Calculated properties

Within DFT-HSE06, PbMg2O4 (space group Fd-3m) is found to have a calculated min. direct gap of 2.12 eV.